Computed values

tetragonal B2Fe5Si (space group I4/mcm), ε_[001] = +1.5%, uniaxial
functional: PBE
average transverse strain: -0.439 %